crystal, case, functional, remark, result
amorphous HfO2 with 6.7×10¹⁴ OH/cm², "reaction [C6H13S]* + HfCp(NMe2)3 → NMe2* + [C6H13S]Hf(C5H5)(NMe2)2 (HfCp(NMe2)3 = (cyclopentadienyl)tris(dimethylamido)hafnium) at a full inhibitor layer of hexanethiol (bound by HexSH + OH* → C6H13S* + H2O; 4.2 per nm²), 1.19 nm² cell, gas at 10 Pa", transition-state theory on rev-vdW-DF2//r²SCAN+rVV10, "not checked against measurements; a higher saddle may lie on the way; from a constrained structure, not a true saddle; one patch of a glass that a learned potential made; with estimated vibrations", Arrhenius activation energy of the reaction from the adsorbed state (250 °C) 3.06 eV; log10 of the rate constant of the reaction from the adsorbed state in s⁻¹ (250 °C) -21.4; log10 of the reaction probability per collision (250 °C) -35.4
"methylated amorphous SiO2 (a model of SiOCH), with 2.8 Si-CH3 and 1.4 OH per nm²", "reaction O-H* + AlMe3 → O-AlMe2* + CH4 (AlMe3 = trimethylaluminium), 1.45 nm² cell, gas at 10 Pa", transition-state theory on ωB97M-V//r²SCAN+rVV10, r2SCAN+rVV10 missed its lab check on sticking probabilities; one patch of a glass that a learned potential made; the slab may have a lower form, Arrhenius activation energy of the reaction from the adsorbed state (250 °C) 0.44 eV; log10 of the rate constant of the reaction from the adsorbed state in s⁻¹ (250 °C) 8.5; log10 of the reverse rate constant in s⁻¹ (250 °C) -5.5; log10 of the reaction probability per collision (250 °C) -0.8
clean Ru(0001), "reaction [C5H6O2]H* + Hf(NMe2)4 → [C5H6O2]Hf(NMe2)3* + HNMe2 (Hf(NMe2)4 = tetrakis(dimethylamido)hafnium) at a full inhibitor layer of acetylacetone (enol) (bound by Hacac → C5H7O2* + ½ H2; 2.5 per nm²), 1.57 nm² cell, gas at 10 Pa", transition-state theory on optB88-vdW//r²SCAN+rVV10, not checked against measurements; with estimated vibrations, Arrhenius activation energy of the reaction from the adsorbed state (250 °C) 0.46 eV; log10 of the rate constant of the reaction from the adsorbed state in s⁻¹ (250 °C) 4.2; log10 of the reverse rate constant in s⁻¹ (250 °C) 0.1; Arrhenius activation energy of desorption of the gaseous product (250 °C) 0.79 eV; log10 of the rate constant of desorption of the gaseous product in s⁻¹ (250 °C) 10.5; log10 of the reaction probability per collision (250 °C) -4.8
bare TiN(100), "reaction [CH3O]* + Ru(PhEt)(Et-chd) → [CH3O]Ru(PhEt)* + Et-chd (Ru(PhEt)(Et-chd) = (1-ethyl-1,4-cyclohexadiene)(ethylbenzene)ruthenium) at a full inhibitor layer of trimethoxy(propyl)silane (bound by Si(nPr)(OMe)3 → SiC5H13O2* + CH3O*; 1.7 per nm²), 1.78 nm² cell, gas at 10 Pa", transition-state theory on rev-vdW-DF2//r²SCAN+rVV10, "not checked against measurements; a spectator ligand has slipped on or left its metal; from a constrained structure, not a true saddle; its electronic state is in doubt; with estimated vibrations", Arrhenius activation energy of the reaction from the adsorbed state (250 °C) 2.53 eV; log10 of the rate constant of the reaction from the adsorbed state in s⁻¹ (250 °C) -10.4
"β-Si3N4(0001) with 6.0 OH and 6.0 NH per nm², carrying the product of O-H* + Ru(EtCp)2 → O-Ru(EtCp)* + EtCpH", "reaction Ru(EtCp)* + H2 → RuH(EtCp)* + H* (with that H on an atom that held the fragment), 1.50 nm² cell, gas at 10 Pa", transition-state theory on HSE06-D3(BJ)//r²SCAN+rVV10, not checked against measurements; includes a rearrangement of the surface; the slab has a lower form, "Arrhenius activation energy of the reaction from the adsorbed state (250 °C) 0.96 eV; log10 of the rate constant of the reaction from the adsorbed state in s⁻¹ (250 °C) 3.4; log10 of the forward rate per site in s⁻¹, ignoring the reverse reaction (250 °C) -2.8"
amorphous Al2O3 with 7.2 OH per nm², "reaction O-H* + WCl5 → O-WCl4* + HCl at a full inhibitor layer of bis(dimethylamino)dimethylsilane (bound by SiMe2(NMe2)2 + H* → SiC4H12N* + C2H7N; 1.8 per nm²), less one molecule per cell,, 1.11 nm² cell, gas at 10 Pa", transition-state theory on r²SCAN+rVV10, not checked against measurements; one patch of a glass that a learned potential made; the slab has a lower form; with estimated vibrations, Arrhenius activation energy of the reaction from the adsorbed state (400 °C) 0.60 eV; log10 of the prefactor of the reaction from the adsorbed state in s⁻¹ (400 °C) 13.8; log10 of the rate constant of the reaction from the adsorbed state in s⁻¹ (400 °C) 9.3; log10 of the reverse rate constant in s⁻¹ (400 °C) 8.3; log10 of the reaction probability per collision (400 °C) 0.0
clean Cu(111), "reaction Ru(dmbd)(CO)3 → Ru(dmbd)(CO)2* + CO* (Ru(dmbd)(CO)3 = tricarbonyl(2,3-dimethylbutadiene)ruthenium) at a full inhibitor layer of butanethiol (bound by BuSH → C4H9S* + ½ H2; 6.1 per nm²), 1.48 nm² cell, gas at 10 Pa", transition-state theory on rev-vdW-DF2//r²SCAN+rVV10, "not checked against measurements; a surface atom is drawn up, over an unknown barrier; from a constrained structure, not a true saddle; with estimated vibrations", Arrhenius activation energy of the reaction from the adsorbed state (250 °C) 4.75 eV; log10 of the rate constant of the reaction from the adsorbed state in s⁻¹ (250 °C) -34.7; log10 of the reaction probability per collision (250 °C) -50.6
clean W(110), "reaction Hf(NMe2)4 → C8H23HfN4* + H* (by C-H scission; Hf(NMe2)4 = tetrakis(dimethylamido)hafnium) at a full inhibitor layer of (diethylamino)trimethylsilane (bound by SiMe3(NEt2) → SiC7H18N* + ½ H2; 2.0 per nm²), 1.48 nm² cell, gas at 10 Pa", transition-state theory on r²SCAN+rVV10, "not checked against measurements; an unconfirmed saddle; the inhibitors move aside, over an unknown barrier; with estimated vibrations", Arrhenius activation energy of the reaction from the adsorbed state (250 °C) 1.29 eV; log10 of the prefactor of the reaction from the adsorbed state in s⁻¹ (250 °C) 8.5; log10 of the rate constant of the reaction from the adsorbed state in s⁻¹ (250 °C) -4.0; log10 of the reverse rate constant in s⁻¹ (250 °C) 5.1; log10 of the reaction probability per collision (250 °C) -16.0